First-principles data

Compound	Space group	System	Theory	Remark	Result
amorphous SiO₂ with 4.1 OH groups/nm²	-	Hf atom (bonded to 4 Cl, and to 2 O of the surface) of intact adsorbed HfCl4, adsorption density 0.69 nm⁻²	PBEsol ΔSCF on r²SCAN+rVV10 geometries	its lab check passed, but had no case like this; one small patch, and a learned potential made the glass; the surface is metastable, as it has a lower form; its calibration, in a metal, may not carry over; less sure for a transition metal in a compound	core-level Hf 4f7/2 binding energy (from the vacuum level of the adsorbate-free surface, calibrated to one measured line) 22.53 eV
m-HfO₂	-	carbon hopping between interstitial positions, path: the lowest for long-range travel within one plane, charge -2	r2SCAN	a rival form or path lies close; not checked against measurements	migration volume (positive if pressure raises the barrier) 0.2 Å³; slope of the migration barrier with tensile biaxial strain in the (001) plane 104 meV/%; slope of the migration barrier with tensile strain under uniaxial stress along [100] 58 meV/%
[Ru(NH₃)₂(OH)(H₂O)₃]²⁺(aq)	-	doublet state, octahedral geometry	B3LYP-D4/C-PCM with no outer waters	-	highest harmonic wavenumber 3807 cm-1
a-In–Ga–Zn–O with cation ratio In:Ga:Zn = 10:1:1	-	In atom (bonded to 6 O at 2.08 to 2.37 Å), non-defective cell, melt-quench realization 1	r2SCAN	such values missed their lab check, which had only other elements; a learned potential made the glass	quadrupole coupling C_Q of ¹¹⁵In -194 MHz; field-gradient asymmetry η 0.69
pristine Ru(0001)	-	reaction Ta(NMe2)5 → Ta(NMe2)4* + NMe2* (Ta(NMe2)5 = pentakis(dimethylamido)tantalum) at a full inhibitor layer of aniline (bound by aniline → C6H6N* + ½ H2; 1.9 per nm²), 1.57 nm² supercell	r²SCAN+rVV10	not checked against measurements	transition-state energy (relative to the separated reactants) 0.82 eV; activation barrier (from the adsorbed state) 1.96 eV; shift of the transition-state energy by the inhibitor (inhibited less uninhibited surface, each at its best site) 3.14 eV
Cu	Fm3̄m, No. 225	S_Cu	r²SCAN + defect scattering theory	-	residual resistivity in the dilute limit 9.14 μΩ cm per at.%
interstitial Ge solute atom in organically modified silicate glass (SiCOH) with two methyl groups to every three Si	-	charge +2 e, most stable site in each amorphous cell, cell-averaged	r2SCAN	the glass is a bond-switching model	Bader charge of Ge 1.43 e; net spin moment 0 μB
gas-phase reaction CH3CH2C(O)CHCHCCH → CHCCHCHCO + C2H5	-	-	rev-vdW-DF2//PBE0-D3(BJ)	-	reaction enthalpy at 298 K 295.0 kJ/mol
O adatom on a freestanding TiS₃ monolayer	-	-	r²SCAN+rVV10	the same atoms are lower as another defect; such values missed their lab check	transition level above valence band (+1/0) -0.07 eV; transition level below conduction band (+1/0) 0.59 eV; transition level relative to the vacuum level (+1/0) -5.66 eV
InGaZnO₄	P2/m, No. 10	nearest-neighbor Vac_Zn–Sn_Ga pair, Ga and Zn ordered in rows, charge -1, atom: O with 2 Ga at 1.83 to 1.84 Å and 1 Zn at 2.12 Å, 2.1 Å from the defect	r²SCAN ΔSCF	such values missed their lab check	core-level O 1s binding-energy shift (relative to the same site in the perfect crystal) -1.13 eV; core-level O 1s binding-energy shift (relative to the mean over O's sites in the perfect crystal) -0.86 eV; initial-state part of the O 1s shift (relative to the same site in the perfect crystal) -1.20 eV; final-state (screening) part of the O 1s shift (relative to the same site in the perfect crystal) 0.07 eV
gas-phase dissociative attachment (e + HfCl₃(NH₂) → NH₂⁻ + HfCl₃)	-	-	B2GP-PLYP-D3(BJ)//ωB97X-D3(BJ)	not checked against measurements	thermochemical threshold energy at 0 K 4.02 eV
chlorine abstraction by the Si-terminated NiSi₂(111) surface (SiCl₂N(C(CH₃)(NCH(CH₃)₂))(CH(CH₃)₂)* → SiClN(C(CH₃)(NCH(CH₃)₂))(CH(CH₃)₂)* + Cl*)	-	-	RPBE//rev-vdW-DF2	-	activation barrier from the adsorbed reactant 0.43 eV
ZrO₂	P4₂/nmc, No. 137	tetragonal structure, in shear on (011) along [100], other stresses relaxed	r2SCAN	-	true shear stress (at 1.4% shear strain) 0.89 GPa; true shear stress (at 2.4% shear strain) 1.27 GPa; true shear stress (at 3% shear strain) 1.38 GPa; true shear stress (at 3.5% shear strain) 1.45 GPa; true shear stress (at 3.9% shear strain) 1.40 GPa; true shear stress (at 4.4% shear strain) 1.07 GPa
wurtzite GaN	P63mc	Si on N's site, net spin 1 μB at charge +2 and 2 μB at charge +1, in a metastable form at charge +1	HSE06	it has rearranged away from the named sites; one charge is never the lowest (negative U); the same atoms are lower as another defect	mass-weighted displacement ΔQ between the charge states (+2/+1) 3.11 amu^½ Å; largest displacement of an atom between the charge states (+2/+1) 0.31 Å
H–Se pair (neutral atoms, isolated)	-	vs. E_cm, classical scattering on the repulsive part of V(r), lowest state found	scalar-relativistic CCSD(T)	not checked against measurements	momentum-transfer cross section (at 100 eV) 0.908 Å²; momentum-transfer cross section (at 300 eV) 0.393 Å²; momentum-transfer cross section (at 1000 eV) 0.138 Å²; momentum-transfer cross section (at 3000 eV) 0.0438 Å²
O-deficient, Mg-doped monoclinic HfO₂ (P21/c), 3.12% of cation sites holding Mg and 1.56% of O sites empty for charge neutrality	-	epitaxially strained to the (111) plane of the polar phase at -1% biaxial strain, in its own lowest-energy orientation, single Hf₃₁MgO₆₃ SQS	HSE06 on r²SCAN+rVV10 geometries	not checked against measurements; the monoclinic phase is strongly distorted	energy relative to the polar Pca21 film -4.0 meV per formula unit
W	Im3̄m, No. 229	jump of one solute V atom into a neighboring W vacancy, jump distance 2.74 Å, fractional displacement (0.5, 0.5, 0.5)	RPBE + a wind-force scattering model	the same calculation in r2SCAN missed its lab check; the calculated sign isn't robust; its sign is often wrong in transition metals	electron-wind coefficient K, the wind's effective charge times the resistivity (negative if pushed along the electron flow) (current along the jump) 35 μΩ cm
amorphous In-Ga oxide (In:Ga = 3:1)	-	O atom (bonded to 3 In and 1 Ga at 1.89 to 2.45 Å), defect-free, quenched sample 4	HSE06 on r²SCAN geometries	such values missed their lab check; a learned potential made the glass	quadrupole coupling C_Q of ¹⁷O 3.88 MHz
H-covered 4H-SiC(0001̄) with bilayer steps, apart from the reacting sites	-	reaction PH2* → PH* + H* (decomposition of an adsorbed fragment; the group's H moves to a surface Si atom that is two bonds from its site) at two neighbouring atoms of a step's edge (Si-PH2 and bare Si), 2.62 nm² surface cell	ωB97M-V//r²SCAN+rVV10 with a CCSD(T) cluster correction	not checked against measurements	reaction energy -0.39 eV
CH₃I on the Al/Sc-terminated (111) surface of Al₃Sc	-	-	rev-vdW-DF2	-	shortest bond from adsorbate I to surface Sc 2.95 Å; C-H bond length within the adsorbate 1.09 Å; C-I bond length within the adsorbate 2.19 Å
the aqueous cleavage of the Si-H bond of Si(GeH3)F2-H (a cluster model of SiGe) by HF	-	3 further explicit waters, etchant at 1 mol/L, associative path	ωB97M-V/SMD//B3LYP-D4	this method missed its lab check; the change with temperature is unreliable	Gibbs energy barrier at 80 °C (largest rise from the reactants or any minimum reached first) 64.8 kJ/mol; log10 of the Eyring rate per bond in s⁻¹ (80 °C, 1 mol/L of etchant) 3.3
Mo	Im3̄m, No. 229	Nᵢ, NH₃ and H₂ partial pressures of 1 bar each, compound formation neglected	PBEsol on rescaled r²SCAN geometries	the same calculation in r2SCAN missed its lab check on heats of solution	log10 of the solubility in N atoms per host atom (100 °C) -14.5; log10 of the solubility in N atoms per host atom (400 °C) -7.2; log10 of the solubility in N atoms per host atom (800 °C) -3.6
Cl at the coincidence heterointerface of Cu(111) on Si-terminated 3C-SiC(111)	-	most stable solute position, Γ = 1/0.72 atoms/nm², 13:9 interface supercell, twisted by 13.9°, SiC lattice strained -1.4% and -1.4%	r2SCAN	an idealized interface, with no sites tried inside the SiC	shortest Cl-Si distance from the solute 2.16 Å; shortest Cl-Cu distance from the solute 2.63 Å; Bader charge of the Cl solute -0.78 e; Hirshfeld magnetic moment of the Cl solute 0.00 μB; Voronoi volume of the Cl solute 14.3 Å³
gaseous ZrCp(NMe2)2⁻	-	singlet, anion of: (cyclopentadienyl)bis(dimethylamido)zirconium	ωB97X-D3(BJ)	a ground state's spin is unsure; more diffuse functions might bind the anion more; the ion is at best metastable	N-Zr-N angle 116 degrees
a stack of amorphous Al2O3 between W(110) electrodes	-	interface 1	r2SCAN	one small model of the interface; the same calculation in HSE06 failed its lab check on electron barriers	hole barrier from the Fermi level to the oxide's VBM 3.23 eV
gas-phase reaction Co(tBu-dad)2 → Co(tBu-dad) + tBu-dad	-	tBu-dad: 1,4-di-tert-butyl-1,4-diazabutadiene	ωB97M(2)//PBE0-D3(BJ)	not checked against measurements; a ground state's spin is unsure	bond dissociation enthalpy at 298 K 314.7 kJ/mol
polar orthorhombic (Pca21) HfO2 with Cr on 18.8% of the cation sites and compensating vacancies on 4.69% of the O sites	-	stress-free, one quasi-random Hf26Cr6O61 cell, single domain, axis 1 the long one and 3 along the polarization as counted from fluorite	r²SCAN+rVV10	not checked against measurements	piezoelectric constant d33,f of a clamped film (along c) -5.11 pm/V
amorphous In-Ga-Zn oxide (In:Ga:Zn = 1:3:2)	-	Ga atom (bonded to 4 O; 3.37 Å from the defect) at an O vacancy (charge +2; the missing O was bonded to 1 In, 1 Ga and 2 Zn; nearest metals In at 2.4 Å, Zn at 2.5 Å, Zn at 2.8 Å, Ga at 3.0 Å and Ga at 3.3 Å)	LAK on r²SCAN geometries	such values missed their lab check; a learned potential made the glass	quadrupole coupling C_Q of ⁷¹Ga 14.7 MHz
Sr-doped polar orthorhombic HfO₂ (Pca2₁) with Sr on 3.12% of cation sites and charge-compensating vacancies on 1.56% of O sites	-	(001)-oriented film at 0% epitaxial strain, biaxial, one Hf₃₁SrO₆₃ special quasirandom structure, uniform switching through the t-phase	r²SCAN+rVV10	this method missed its lab check; the tetragonal structure is distorted; real films switch at far lower fields	intrinsic coercive field from the path's steepest slope (forward) 17.7 MV/cm; intrinsic coercive field from the path's steepest slope (backward) 11.1 MV/cm
(0001) surface of β-Si₃N₄ with NH₂ and NH coverages of 6.0 and 6.0 nm⁻²	-	Mo atom (in Cl4Mo; bonded to 4 Cl, and to N of the surface) of the adsorbed product of the step N-H* + MoCl5 → N-MoCl4* + HCl, adsorption density 0.67 nm⁻²	HSE06 ΔSCF on r²SCAN+rVV10 geometries	its lab check passed, but had no case like this; its calibration, in a metal, may not carry over; the product may have lower forms; about the mean of a spin-split line; functionals disagree widely; less sure for a transition metal in a compound	core-level Mo 3d5/2 binding energy (from the vacuum level of the adsorbate-free surface, calibrated to one measured line) 234.89 eV
CH₂NH₂* fragmentation step giving CH₂* + NH₂* on a TiN(100) slab with an N/Ti mixed termination	-	-	harmonic transition-state theory on RPBE//rev-vdW-DF2	-	log10 of the forward rate constant in s⁻¹ (200 °C) 0.0; log10 of the forward rate constant in s⁻¹ (300 °C) 2.4; log10 of the forward rate constant in s⁻¹ (400 °C) 4.2; log10 of the backward rate constant in s⁻¹ (300 °C, per site at unit coverages) 7.5
reaction AlH(Cp)* → AlH* + (Cp)* on Al-terminated Al3Ta(110)	-	-	r²SCAN+rVV10//rev-vdW-DF2	the same calculation in rev-vdW-DF2 missed its lab check; the saddle has no imaginary mode on a rigid slab	activation barrier from the adsorbed reactant 0.77 eV